Computed values

- Li2FeBr5 (Cm): vdW-DF-cx largest on-site spin moment 3.727 μ_B
- Ag2CuF4 (Cmce), -0.5% biaxial strain in the (001) plane: SCAN largest on-site spin moment 0.741 μ_B